RPBE + dilute-defect thermodynamics gives CuAl (C2/m) (0.2 at.% excess Al, cell with β = 125°) (remark: the same calculation in r2SCAN missed its lab check on diffusion in compounds) an Ea^eff (V_Al, a axis, 300 °C), formation + migration of 1.88 eV, an Ea^eff (V_Cu, a axis, 300 °C), formation + migration of 1.23 eV, a total effective diffusion barrier (formation + migration) for Al_i along [100] at 300 °C of 1.58 eV and a total effective diffusion barrier (formation + migration) for Cu_i along [100] at 300 °C of 2.04 eV.
r²SCAN + dilute-defect thermodynamics predicts that CaAl₂ (Fd3̄m) (0.2 at.% excess Ca) (remark: this method missed its lab check on diffusion in compounds) has a Q_eff (E_f + Em) for diffusion via Al vacancies at 300 °C of 1.54 eV, a Q_eff (E_f + Em) for diffusion via Ca vacancies at 300 °C of 3.48 eV, an Ea = E_f + Em for diffusion mediated by Al antisite-vacancy pairs at 300 °C, effective value of 7.19 eV, an Ea = E_f + Em for diffusion mediated by Ca antisite-vacancy pairs at 300 °C, effective value of 1.50 eV, an effective activation energy for divacancy-mediated diffusion at 300 °C (formation + migration) of 4.06 eV and a Q_eff (300 °C, Al interstitial, formation + migration) of 3.85 eV.
PBEsol + dilute-defect thermodynamics predicts that Cu2Al3 (P-3m1) (0.2 at.% excess Cu) (remark: the same calculation in r2SCAN missed its lab check on diffusion in compounds) has an effective activation energy of Al vacancy diffusion along the c axis at 300 °C (formation + migration) of 1.17 eV and a c-axis effective activation energy for diffusion mediated by Al interstitials at 300 °C, E_f + Em of 1.94 eV.
r²SCAN + dilute-defect thermodynamics predicts that purple plague (AuAl₂) (Fm3̄m) (0.2 at.% excess Al) (remark: this method missed its lab check on diffusion in compounds) has a Q_eff (E_f + Em) for diffusion via Al vacancies at 300 °C of 3.13 eV, a Q_eff (E_f + Em) for diffusion via Au vacancies at 300 °C of 3.17 eV, an Ea = E_f + Em for diffusion mediated by Al antisite-vacancy pairs at 300 °C, effective value of 2.72 eV, an Ea = E_f + Em for diffusion mediated by Au antisite-vacancy pairs at 300 °C, effective value of 5.73 eV, a Q_eff (300 °C, Al interstitial, formation + migration) of 2.27 eV and a Q_eff (300 °C, Au interstitial, formation + migration) of 3.82 eV.
RPBE + dilute-defect thermodynamics predicts that WAl₅ (P6₃22) (0.2 at.% excess W) (remark: the same calculation in r2SCAN missed its lab check on diffusion in compounds) has an effective activation energy for Al-vacancy-mediated diffusion in the basal plane at 300 °C (formation + migration) of 1.55 eV, an apparent basal-plane diffusion activation energy at 300 °C, Al antisite–vacancy complex mechanism, formation plus migration of 10.09 eV and an effective activation energy for Al interstitial-mediated diffusion in the basal plane at 300 °C (formation + migration) of 4.82 eV.
r²SCAN + dilute-defect thermodynamics gives AlPd (P2₁3) (0.2 at.% excess Al) (remark: this method missed its lab check on diffusion in compounds) a Q_eff (E_f + Em) for diffusion via Al vacancies at 300 °C of 3.59 eV, a Q_eff (E_f + Em) for diffusion via Pd vacancies at 300 °C of 2.85 eV, an Ea = E_f + Em for diffusion mediated by Al antisite-vacancy pairs at 300 °C, effective value of 2.90 eV, an Ea = E_f + Em for diffusion mediated by Pd antisite-vacancy pairs at 300 °C, effective value of 6.59 eV, an effective activation energy for divacancy-mediated diffusion at 300 °C (formation + migration) of 4.01 eV and a Q_eff (300 °C, Al interstitial, formation + migration) of 3.10 eV.
RPBE + dilute-defect thermodynamics gives Ni2Al3 (P-3m1) (0.2 at.% excess Al) (remark: the same calculation in r2SCAN missed its lab check on diffusion in compounds) an effective activation energy of Al vacancy diffusion along the c axis at 300 °C (formation + migration) of 3.70 eV and an effective activation energy of Ni vacancy diffusion along the c axis at 300 °C (formation + migration) of 2.79 eV.
r²SCAN + dilute-defect thermodynamics gives NiAl₃ (Pnma) (0.2 at.% excess Ni) (remark: this method missed its lab check on diffusion in compounds) an effective activation energy of Al vacancy diffusion along the c axis at 300 °C (formation + migration) of 1.70 eV, a c-axis effective activation energy for diffusion mediated by Al interstitials at 300 °C, E_f + Em of 3.05 eV and a c-axis effective activation energy for diffusion mediated by Ni interstitials at 300 °C, E_f + Em of 1.73 eV.
PBEsol + dilute-defect thermodynamics predicts that HfAl (Cmcm) (0.2 at.% excess Al) (remark: the same calculation in r2SCAN missed its lab check on diffusion in compounds) has an Ea^eff (V_Al, a axis, 300 °C), formation + migration of 4.40 eV, an Ea^eff (V_Hf, a axis, 300 °C), formation + migration of 4.02 eV, a total effective activation energy Qa for diffusion parallel to the a axis by the Hf antisite/vacancy defect pair at 300 °C, sum of formation and migration terms of 6.19 eV, a total effective diffusion barrier (formation + migration) for Al_i along [100] at 300 °C of 2.70 eV and a total effective diffusion barrier (formation + migration) for Hf_i along [100] at 300 °C of 5.89 eV.
r²SCAN + dilute-defect thermodynamics gives Al2Ti (Cmmm) (0.2 at.% excess Ti, with the a axis shorter than b) (remark: this method missed its lab check on diffusion in compounds) an Ea^eff (V_Al, a axis, 300 °C), formation + migration of 2.53 eV and a total effective diffusion barrier (formation + migration) for Al_i along [100] at 300 °C of 4.30 eV.
RPBE + dilute-defect thermodynamics predicts that AlOs (Pm3̄m) (0.2 at.% excess Al) (remark: the same calculation in r2SCAN missed its lab check on diffusion in compounds; uses lower magnetic states in which it wasn't relaxed) has a Q_eff (E_f + Em) for diffusion via Al vacancies at 300 °C of 5.38 eV, a Q_eff (E_f + Em) for diffusion via Os vacancies at 300 °C of 3.55 eV, an Ea = E_f + Em for diffusion mediated by Al antisite-vacancy pairs at 300 °C, effective value of 3.30 eV and a Q_eff (300 °C, Os interstitial, formation + migration) of 6.53 eV.
r²SCAN + dilute-defect thermodynamics predicts that AlRe₂ (I4/mmm) (0.2 at.% excess Al) (remark: this method missed its lab check on diffusion in compounds) has an effective activation energy for Al-vacancy-mediated diffusion in the basal plane at 300 °C (formation + migration) of 7.05 eV, an apparent basal-plane diffusion activation energy at 300 °C, Al antisite–vacancy complex mechanism, formation plus migration of 3.75 eV and an apparent basal-plane diffusion activation energy at 300 °C, Re antisite–vacancy complex mechanism, formation plus migration of 9.79 eV.
r²SCAN + dilute-defect thermodynamics gives PtAl2 (Fm-3m) (0.2 at.% excess Al) (remark: this method missed its lab check on diffusion in compounds) a Q_eff (E_f + Em) for diffusion via Al vacancies at 300 °C of 3.60 eV, an effective activation energy for divacancy-mediated diffusion at 300 °C (formation + migration) of 4.21 eV, a Q_eff (300 °C, Al interstitial, formation + migration) of 1.42 eV and a Q_eff (300 °C, Pt interstitial, formation + migration) of 4.07 eV.
r²SCAN + dilute-defect thermodynamics predicts that MoAl₅ (R3̄c) (0.2 at.% excess Al) (remark: this method missed its lab check on diffusion in compounds) has an effective activation energy of Al vacancy diffusion along the c axis at 300 °C (formation + migration) of 1.84 eV and an Ea = E_f + Em for diffusion along [001] mediated by Mo antisite-vacancy pairs at 300 °C, effective value of 6.56 eV.
r²SCAN + dilute-defect thermodynamics predicts that nickel monoaluminide (NiAl) (Pm3̄m) (0.2 at.% excess Al) (remark: this method missed its lab check on diffusion in compounds) has a Q_eff (E_f + Em) for diffusion via Al vacancies at 300 °C of 4.05 eV, a Q_eff (E_f + Em) for diffusion via Ni vacancies at 300 °C of 2.82 eV, an Ea = E_f + Em for diffusion mediated by Al antisite-vacancy pairs at 300 °C, effective value of 3.17 eV, an Ea = E_f + Em for diffusion mediated by Ni antisite-vacancy pairs at 300 °C, effective value of 6.06 eV and a Q_eff (300 °C, Ni interstitial, formation + migration) of 4.96 eV.
PBEsol + dilute-defect thermodynamics gives Mo₃Al₈ (C2/m) (0.2 at.% excess Al, cell with β = 101°) (remark: the same calculation in r2SCAN missed its lab check on diffusion in compounds) an Ea^eff (V_Al, a axis, 300 °C), formation + migration of 3.64 eV and a total effective diffusion barrier (formation + migration) for Al_i along [100] at 300 °C of 4.57 eV.
RPBE + dilute-defect thermodynamics gives niobium trialuminide (Al₃Nb) (I4/mmm) (0.2 at.% excess Nb, D022 structure) (remark: the same calculation in r2SCAN missed its lab check on diffusion in compounds) an effective activation energy for Al-vacancy-mediated diffusion in the basal plane at 300 °C (formation + migration) of 2.24 eV, an apparent basal-plane diffusion activation energy at 300 °C, Al antisite–vacancy complex mechanism, formation plus migration of 11.31 eV, an apparent basal-plane diffusion activation energy at 300 °C, Nb antisite–vacancy complex mechanism, formation plus migration of 2.32 eV and an effective activation energy for Al interstitial-mediated diffusion in the basal plane at 300 °C (formation + migration) of 5.08 eV.
PBEsol + dilute-defect thermodynamics gives copper dialuminide (CuAl₂) (I4/mcm) (0.2 at.% excess Al) (remark: the same calculation in r2SCAN missed its lab check on diffusion in compounds) an effective activation energy for Al-vacancy-mediated diffusion in the basal plane at 300 °C (formation + migration) of 2.13 eV, an effective activation energy for Cu-vacancy-mediated diffusion in the basal plane at 300 °C (formation + migration) of 1.80 eV, an apparent basal-plane diffusion activation energy at 300 °C, Al antisite–vacancy complex mechanism, formation plus migration of 1.84 eV, an effective activation energy for Al interstitial-mediated diffusion in the basal plane at 300 °C (formation + migration) of 2.14 eV and an effective activation energy for Cu interstitial-mediated diffusion in the basal plane at 300 °C (formation + migration) of 2.91 eV.
PBEsol + dilute-defect thermodynamics gives ZrAl (Cmcm) (0.2 at.% excess Zr) (remark: the same calculation in r2SCAN missed its lab check on diffusion in compounds) an Ea^eff (V_Al, a axis, 300 °C), formation + migration of 3.54 eV, an Ea^eff (V_Zr, a axis, 300 °C), formation + migration of 4.99 eV, a total effective activation energy Qa for diffusion parallel to the a axis by the Al antisite/vacancy defect pair at 300 °C, sum of formation and migration terms of 7.15 eV, a total effective activation energy Qa for diffusion parallel to the a axis by the Zr antisite/vacancy defect pair at 300 °C, sum of formation and migration terms of 2.88 eV, a total effective diffusion barrier (formation + migration) for Al_i along [100] at 300 °C of 3.48 eV and a total effective diffusion barrier (formation + migration) for Zr_i along [100] at 300 °C of 3.80 eV.
RPBE + dilute-defect thermodynamics gives Al₃Pd₂ (P3̄m1) (0.2 at.% excess Al) (remark: the same calculation in r2SCAN missed its lab check on diffusion in compounds) an effective activation energy for Al-vacancy-mediated diffusion in the basal plane at 300 °C (formation + migration) of 2.87 eV, an effective activation energy for Pd-vacancy-mediated diffusion in the basal plane at 300 °C (formation + migration) of 2.40 eV, an effective activation energy for Al interstitial-mediated diffusion in the basal plane at 300 °C (formation + migration) of 1.10 eV and an effective activation energy for Pd interstitial-mediated diffusion in the basal plane at 300 °C (formation + migration) of 2.66 eV.
PBEsol + dilute-defect thermodynamics gives AlAu (P2₁/m) (0.2 at.% excess Au, cell with β = 92°) (remark: the same calculation in r2SCAN missed its lab check on diffusion in compounds) an apparent activation energy of b-axis diffusion at 300 °C, Al vacancy mechanism, formation plus migration of 1.16 eV and an effective Arrhenius activation energy at 300 °C for interstitial diffusion of Au along [010], defect formation included of 1.63 eV.